First-principles data

Compound; Space group; Theory; Remark; BaPd₂PSb–BaPd₂NSb mixing energy (P4mm endmembers as reference) [meV per atom]
Pd₄Ba₂PNSb₂; P4mm, #99; LAK; doubtful: it includes the strain energy of another functional's geometry; 19.09